PdAu4Ag3(100) surface in I4/mmm, 10.1 Å film; HSE06; work function 4.7 eV
CsNiC2N2Br in I4/mmm, neutral N vacancy (V_N), 28-atom cell; PBEsol (remark: doubtful: the cell isn't fully relaxed); net spin moment of the cell 3 μB; largest spin moment on one atom 1.339 μB
Y3Sc3In2N8 in P2/m, P at the N position (P_N) (next to 1 In, 2 Sc and 3 Y), 1 in 16; HSE06; substitution energy 2.4 eV
Au7Bi in Fm-3m, Sn at the Bi position (Sn_Bi), 1 in 4; PET-OMAD-S (machine-learned potential); substitution energy -0.7 eV
Mn2Fe5Co(11-20) surface in R3m, 3.6 Å film; PBEsol (remark: doubtful); work function 4.2 eV
Sn2GeSi(100) surface in Ama2, 8.5 Å film, hydrogen-capped; HISS; calculated band gap 1.7 eV
CsMgBi(100) surface in P4/nmm, 10.0 Å film; HSE06; ionization energy 3.3 eV
Sr2IrN2(001) surface in I4/mmm, 6.2 Å film; PBEsol; surface energy 0.8 J/m2
PtSn4 in P4/nbm; r2SCAN; energy of formation -0.2 eV/atom
NbVMo6 in Amm2; LDA; density of states within about 0.4 eV of the Fermi level 0.554 states/eV per atom
Cs2AuCdO in P-1, neutral Cs vacancy (3-fold site), 30-atom cell; GAM; density of states within about 0.4 eV of the Fermi level 0.172 states/eV per atom
TaIrCu2Ni2 in Imm2; HSE06; volume 12 Å³/atom
KRbMnF5 in Pmmm; PBEsol; energy of formation -2.7 eV/atom
SrGaBi(110) surface in Pnma, 8.4 Å film; HISS+SOC (remark: doubtful: it includes the strain energy of another functional's geometry); surface energy 0.5 J/m2
Hf2As(10-10) surface in P-62m, 12.5 Å film; HSE06; calculated band gap 0.0 eV
Li3CeSb2 in P-3m1; PBEsol; largest spin moment on one atom 0.884 μB
Hf5C4N(001) surface in I4/m, 6.9 Å film; r2SCAN; work function 3.3 eV
NaBC(11-20) surface in P63/mmc, 5.6 Å film; PBEsol; surface energy 1.5 J/m2
Au3Ag2Bi3 in P63/mcm, neutral Ag-on-Au antisite, 32-atom cell; r2SCAN+SOC (remark: doubtful: the cells may differ in a second way, such as a distortion that only some of them made, so their differences needn't come from the stated change); density of states within about 0.4 eV of the Fermi level 0.350 states/eV per atom
Pd5Au2Ag in Pbam, neutral Pd vacancy (V_Pd) (site 3 of 3), 32-atom cell; r2SCAN; density of states within about 0.4 eV of the Fermi level 1.027 states/eV per atom
Ag2Al in P21/m, (010) surface, 7.5 Å film; HSE06; work function 4.2 eV
Sc5Ga3 in C2/m, In substituting for Ga (site 2 of 2), 1 in 12; HSE06; substitution energy 0.5 eV
SrAg2Al5 in Immm; r2SCAN+D3(BJ)-ATM; density of states within about 0.4 eV of the Fermi level 0.272 states/eV per atom
Mo2Cr(0001) surface in P-3m1, 7.9 Å film; PBEsol; surface energy 3.3 J/m2
Zr4Zn2S in C2/m, (100) surface, 4.4 Å film; PBEsol; work function 3.6 eV
Ti5WZn2 in I4/mmm, (100) surface, 9.0 Å film; BEEF-vdW (remark: doubtful: it includes the strain energy of another functional's geometry); surface energy 2.0 J/m2
HgSb2, (110)-oriented film, about 10 Å thick, with As for the outermost Sb; PBEsol; work function 4.7 eV
Ga2AlInSe2S2 in Cm; rev-vdW-DF2; lattice constant a 6.530 Å; lattice constant b 3.774 Å; lattice constant c 15.92 Å; density 4.261 g/cm³; mean distance to the nearest neighbour 2.465 Å; mean distance from Se to its 3 nearest neighbours 2.483 Å
TiIr2In in P4/mmm, (110) surface, 4.2 Å film; r2SCAN+rVV10; surface energy 2.2 J/m2
arsenic dioxide, P at the O position (P_O) (site 1 of 3) in a sheet, 1 in 16; LDA (remark: doubtful); ionization energy 7.3 eV
Fe7Pt in Im-3m, neutral N interstitial (N_i), 32-atom cell, Pt-rich; r2SCAN+rVV10 (remark: doubtful: it includes the strain energy of another functional's geometry); defect formation energy 0.3 eV
Fe3Ni4Pd in Cmmm; PBEsol; density of states within about 0.4 eV of the Fermi level 0.851 states/eV per atom; spin polarisation near the Fermi level -49.69 %; largest spin moment on one atom 2.787 μB; magnetocrystalline anisotropy (positive for an easy axis) 0.006 meV/atom; magnetocrystalline anisotropy per volume (positive for an easy axis) 0.082 MJ/m³; orbital moment of the most magnetic element 0.050 μB